First-principles data

PBE0-D3(BJ)//ωB97X-D3(BJ) predicts that the gas-phase dissociative ionization e⁻ + MoOClBr → MoOCl + Br⁺ + 2 e⁻ (remark: not checked against measurements) has a thermochemical threshold energy at 0 K of 15.54 eV.
ωB97M-V//ωB97X-D3(BJ) gives the gas-phase DEA channel SnH<sub>3</sub>(CH=CH2) + e⁻ → SnH<sub>3</sub>⁻ + C<sub>2</sub>H<sub>3</sub> (remark: not checked against measurements) a thermochemical threshold energy at 0 K of 1.36 eV.
CCSD(T)//ωB97X-D3(BJ) predicts that the electron-impact fragmentation of SiCl<sub>3</sub>(O<sub>2</sub>CH) gas into the positive ion SiCl<sub>3</sub>⁺ and the negative ion O<sub>2</sub>CH⁻ (remark: not checked against measurements) has a thermochemical threshold energy at 0 K of 9.46 eV.
ωB97M-V//ωB97X-D3(BJ) gives the gas-phase ion-pair formation e⁻ + PCl2(OSiMe3) → PCl(OSiMe3)⁺ + Cl⁻ + e⁻ (remark: not checked against measurements) a thermochemical threshold energy at 0 K of 6.99 eV.
PBE0-D3(BJ)//ωB97X-D3(BJ) gives the gas-phase dissociative ionization e⁻ + Mo(NtBu)Me2 → Mo(NtBu)Me⁺ + CH3 + 2 e⁻ (remark: not checked against measurements) a thermochemical threshold energy at 0 K of 8.91 eV.
B2GP-PLYP-D3(BJ)//ωB97X-D3(BJ) predicts that the gas-phase dissociative electron attachment e⁻ + Rh(acac)(cod) → Rh(cod) + acac⁻ (acac: acetylacetonato, cod: 1,5-cyclooctadiene) (remark: not checked against measurements) has a thermochemical threshold energy at 0 K of 1.70 eV.
CCSD(T)//ωB97X-D3(BJ) predicts that the gas-phase EI fragmentation RuF2Cl + e⁻ → [RuF2]⁺ + Cl + 2e⁻ (remark: not checked against measurements) has a thermochemical threshold energy at 0 K of 12.84 eV.
B2GP-PLYP-D3(BJ)//ωB97X-D3(BJ) gives the gas-phase dissociative electron attachment e⁻ + W(OH)2 → W(OH)⁻ + OH (remark: not checked against measurements; a ground state's spin is unsure) a thermochemical threshold energy at 0 K of 4.73 eV.
CCSD(T)//ωB97X-D3(BJ) gives the loss of O⁻ from CrO<sub>2</sub> on gas-phase electron attachment to leave neutral CrO (remark: not checked against measurements; some of this molecule's thresholds have a large triples correction) a thermochemical threshold energy at 0 K of 4.19 eV.
ωB97M-V//ωB97X-D3(BJ) predicts that the gas-phase ion-pair formation e⁻ + ZrCl2(OtBu) → ZrCl(OtBu)⁺ + Cl⁻ + e⁻ (remark: not checked against measurements) has a thermochemical threshold energy at 0 K of 8.06 eV.
ωB97M-V//ωB97X-D3(BJ) gives the gas-phase dissociative ionization e⁻ + GeCpCl3 → GeCpCl2⁺ + Cl + 2 e⁻ (remark: not checked against measurements) a thermochemical threshold energy at 0 K of 11.05 eV.
CCSD(T)//ωB97X-D3(BJ) gives the electron-impact fragmentation of ZrHCl gas into the cation ZrCl⁺ and the atomic anion H⁻ (remark: not checked against measurements) a thermochemical threshold energy at 0 K of 8.93 eV.
PBE0-D3(BJ)//ωB97X-D3(BJ) predicts that the gas-phase ion-pair formation e⁻ + SnMe2Et → SnMeEt⁺ + CH3⁻ + e⁻ (remark: not checked against measurements) has a thermochemical threshold energy at 0 K of 9.16 eV.
PBE0-D3(BJ)//ωB97X-D3(BJ) predicts that the gas-phase dissociative ionization e⁻ + Ru(iPrCp) → Ru + iPrCp⁺ (rearranged) + 2 e⁻ (remark: not checked against measurements; an atom's spin-orbit lowering may be too small) has a thermochemical threshold energy at 0 K of 10.06 eV.
B2GP-PLYP-D3(BJ)//ωB97X-D3(BJ) predicts that the gas-phase dissociative electron attachment e⁻ + BMe2(OiPr) → BMe(OiPr)⁻ + CH3 (remark: not checked against measurements) has a thermochemical threshold energy at 0 K of 4.19 eV.
B2GP-PLYP-D3(BJ)//ωB97X-D3(BJ) predicts that the gas-phase dissociative electron attachment e⁻ + BCl2(dmp) → BCl2 + dmp⁻ (dmp: 3-dimethylaminopropyl) (remark: not checked against measurements) has a thermochemical threshold energy at 0 K of 5.40 eV.